With rVV10, we obtain for trigonal TiSn2Te6 (space group No. 164) an elastic stiffness c33 of 39.66 GPa, an elastic stiffness c44 of 6.96 GPa and a polycrystalline Poisson's ratio ν (Hill average) of 0.351.
Calculations on trigonal ordered Hf0.5Ti1.5GaN (space group No. 156) with PBEsol yield an elastic stiffness c33 of 296.6 GPa, an elastic stiffness c44 of 126.7 GPa, a polycrystalline Poisson's ratio ν (Hill average) of 0.223, a v_L (polycrystal) of 6.498 km/s, a transverse elastic wave velocity in the polycrystal of 3.880 km/s and an elastic-constant Debye temperature T_D of 539.4 K.
With GAM, we obtain for tetragonal AgK2OBr (space group No. 123) an elastic stiffness c33 of 93.49 GPa, an elastic stiffness c44 of 10.44 GPa, a polycrystalline Poisson's ratio ν (Hill average) of 0.269, a v_L (polycrystal) of 3.576 km/s, a transverse elastic wave velocity in the polycrystal of 2.011 km/s and an elastic-constant Debye temperature T_D of 222.9 K.
Calculations on rhombohedral Co3PdSi4 (space group No. 146) with r²SCAN yield an elastic stiffness c33 of 368.4 GPa, an elastic stiffness c44 of 87.38 GPa, a polycrystalline Poisson's ratio ν (Hill average) of 0.316, a v_L (polycrystal) of 6.962 km/s, a transverse elastic wave velocity in the polycrystal of 3.612 km/s and an elastic-constant Debye temperature T_D of 535.0 K.
With PBEsol, we obtain for hexagonal Zr6Si2P (space group No. 189) an elastic stiffness c33 of 212.6 GPa, an elastic stiffness c44 of 93.07 GPa, a polycrystalline Poisson's ratio ν (Hill average) of 0.259, a v_L (polycrystal) of 6.351 km/s, a transverse elastic wave velocity in the polycrystal of 3.620 km/s and an elastic-constant Debye temperature T_D of 450.2 K.
With HSE06, we obtain for rhombohedral FeV3Ta2 (space group No. 166) an elastic stiffness c33 of 391.5 GPa, an elastic stiffness c44 of 109.5 GPa, a polycrystalline Poisson's ratio ν (Hill average) of 0.320, a v_L (polycrystal) of 5.785 km/s, a transverse elastic wave velocity in the polycrystal of 2.978 km/s and an elastic-constant Debye temperature T_D of 410.0 K.
With PBEsol, we obtain for TaNb4N5 (space group P-6m2) an elastic stiffness c33 of 816.7 GPa, an elastic stiffness c44 of 238.1 GPa, a polycrystalline Poisson's ratio ν (Hill average) of 0.223, a v_L (polycrystal) of 8.201 km/s, a transverse elastic wave velocity in the polycrystal of 4.895 km/s and an elastic-constant Debye temperature T_D of 733.1 K.
With optB88-vdW, we obtain for rhombohedral ordered PbS0.6Se0.4 (space group No. 166) an elastic stiffness c33 of 73.67 GPa, an elastic stiffness c44 of 40.73 GPa, a polycrystalline Poisson's ratio ν (Hill average) of 0.255, a v_L (polycrystal) of 3.441 km/s, a transverse elastic wave velocity in the polycrystal of 1.974 km/s and an elastic-constant Debye temperature T_D of 212.0 K.
With PBEsol, we obtain for tetragonal SnCuP2 (space group No. 122) an elastic stiffness c33 of 107.0 GPa, an elastic stiffness c44 of 28.73 GPa and a polycrystalline Poisson's ratio ν (Hill average) of 0.394.
With PBEsol, we obtain for trigonal Al2GaBSb4 (space group No. 156) an elastic stiffness c33 of 139.1 GPa, an elastic stiffness c44 of 26.30 GPa, a polycrystalline Poisson's ratio ν (Hill average) of 0.270, a theoretical Vickers hardness (H_v, empirical model) of 4.848 GPa, a v_L (polycrystal) of 4.542 km/s and a transverse elastic wave velocity in the polycrystal of 2.548 km/s.
With PBEsol, we obtain for tetragonal In5ZnCa (space group No. 123) an elastic stiffness c33 of 71.96 GPa, an elastic stiffness c44 of 12.47 GPa, a polycrystalline Poisson's ratio ν (Hill average) of 0.352, a v_L (polycrystal) of 3.136 km/s, a transverse elastic wave velocity in the polycrystal of 1.497 km/s and an elastic-constant Debye temperature T_D of 173.0 K.
Calculations on hexagonal AuTi4C2Sb (space group No. 187) with PBEsol yield an elastic stiffness c33 of 286.5 GPa, an elastic stiffness c44 of 56.23 GPa, a polycrystalline Poisson's ratio ν (Hill average) of 0.325, a v_L (polycrystal) of 5.602 km/s, a transverse elastic wave velocity in the polycrystal of 2.854 km/s and an elastic-constant Debye temperature T_D of 394.9 K.
Calculations on hexagonal HfYB4 (space group No. 191) with HSE12 yield an elastic stiffness c33 of 434.6 GPa, an elastic stiffness c44 of 227.4 GPa, a polycrystalline Poisson's ratio ν (Hill average) of 0.111, a v_L (polycrystal) of 8.054 km/s, a transverse elastic wave velocity in the polycrystal of 5.328 km/s and an elastic-constant Debye temperature T_D of 784.6 K.
Calculations on hexagonal GaTa3C2 (space group No. 194) with PBEsol yield an elastic stiffness c33 of 388.5 GPa, an elastic stiffness c44 of 175.1 GPa, a polycrystalline Poisson's ratio ν (Hill average) of 0.233, a v_L (polycrystal) of 5.785 km/s, a transverse elastic wave velocity in the polycrystal of 3.413 km/s and an elastic-constant Debye temperature T_D of 479.6 K.
Calculations on tetragonal ordered K2Te0.5Se0.5 (space group No. 123) with vdW-DF-cx yield an elastic stiffness c33 of 28.96 GPa, an elastic stiffness c44 of 6.55 GPa, a polycrystalline Poisson's ratio ν (Hill average) of 0.305, a v_L (polycrystal) of 3.302 km/s, a transverse elastic wave velocity in the polycrystal of 1.749 km/s and an elastic-constant Debye temperature T_D of 168.5 K.
Calculations on tetragonal In2Ir2Sr (space group No. 139) with r²SCAN yield an elastic stiffness c33 of 174.7 GPa, an elastic stiffness c44 of 36.51 GPa, a polycrystalline Poisson's ratio ν (Hill average) of 0.359, a v_L (polycrystal) of 3.837 km/s, a transverse elastic wave velocity in the polycrystal of 1.799 km/s and an elastic-constant Debye temperature T_D of 213.4 K.
With HSE06, we obtain for LaW2Si2C (space group P4/mmm) an elastic stiffness c33 of 322.2 GPa, an elastic stiffness c44 of 105.4 GPa, a polycrystalline Poisson's ratio ν (Hill average) of 0.229, a v_L (polycrystal) of 6.114 km/s, a transverse elastic wave velocity in the polycrystal of 3.625 km/s and an elastic-constant Debye temperature T_D of 472.4 K.
With PBEsol, we obtain for trigonal Nb2WZrN4 (space group No. 156) an elastic stiffness c33 of 564.3 GPa, an elastic stiffness c44 of 165.0 GPa, a polycrystalline Poisson's ratio ν (Hill average) of 0.276, a v_L (polycrystal) of 7.428 km/s, a transverse elastic wave velocity in the polycrystal of 4.132 km/s and an elastic-constant Debye temperature T_D of 623.7 K.
Calculations on tetragonal AlCaSr2 (space group No. 99) with vdW-DF yield an elastic stiffness c33 of 24.70 GPa, an elastic stiffness c44 of 14.95 GPa, a polycrystalline Poisson's ratio ν (Hill average) of 0.313, a v_L (polycrystal) of 3.720 km/s, a transverse elastic wave velocity in the polycrystal of 1.942 km/s and an elastic-constant Debye temperature T_D of 190.1 K.
With HSE06+D3(BJ), we obtain for trigonal MoNbSSe3 (space group No. 156) an elastic stiffness c33 of 88.39 GPa, an elastic stiffness c44 of 21.57 GPa and a polycrystalline Poisson's ratio ν (Hill average) of 0.234.
Calculations on TiAuAl (space group P63/mmc) with PBEsol yield an elastic stiffness c33 of 181.7 GPa, an elastic stiffness c44 of 49.79 GPa, a polycrystalline Poisson's ratio ν (Hill average) of 0.315, a v_L (polycrystal) of 4.892 km/s, a transverse elastic wave velocity in the polycrystal of 2.542 km/s and an elastic-constant Debye temperature T_D of 336.6 K.
Calculations on tetragonal GaCuMo4 (space group No. 97) with PBEsol yield an elastic stiffness c33 of 359.0 GPa, an elastic stiffness c44 of 95.23 GPa, a free-carrier plasma energy averaged over all directions of 2.560 eV, a bare in-plane plasma frequency ω_p,ab of 2.380 eV, an intraband plasma frequency ω_p (E ∥ c) of 2.886 eV and a direction-averaged resistivity scaling figure of merit (ρ_0λ) of 23.71 10⁻¹⁶ Ω m².
With PBEsol, we obtain for HfTa2VC3 (space group R3m) an elastic stiffness c33 of 372.4 GPa, an elastic stiffness c44 of 40.13 GPa, a polycrystalline Poisson's ratio ν (Hill average) of 0.349, a v_L (polycrystal) of 5.329 km/s, a transverse elastic wave velocity in the polycrystal of 2.569 km/s and an elastic-constant Debye temperature T_D of 376.6 K.
With r²SCAN, we obtain for hexagonal ordered SrCuSi0.5Ge0.5 (space group No. 187) an elastic stiffness c33 of 95.69 GPa, an elastic stiffness c44 of 32.53 GPa, a polycrystalline Poisson's ratio ν (Hill average) of 0.288, a v_L (polycrystal) of 4.562 km/s, a transverse elastic wave velocity in the polycrystal of 2.491 km/s and an elastic-constant Debye temperature T_D of 290.8 K.